Computed values

With PET-MAD-S 1.6 (machine-learned potential), we obtain for ZrMoGeSi3 (Amm2) a mean atomic volume of 15.1 Å³ per atom.
With GGA-PBE, we obtain for CaMn$_4$Pd (Cmc2$_1$) a mean atomic volume of 17.7 Å³ per atom.